| Compound | System | Method | Remark | (+2/0) charge transition level above the a-Si$_{3}$N$_{4}$ VBM [eV] |
|---|---|---|---|---|
| Si dangling bond (backed by three N) with added Cl near the interface of SiO2 on Si3N4 | at a depth of 6.8 Å in amorphous Si$_{3}$N$_{4}$ from interface 1 | HISS | one site in one model; a lower structure may be missing; the passivant doesn't stay bonded at the defect; the defect moves or rebonds away from this site; the same calculation in HSE06 missed its lab check | 1.01 |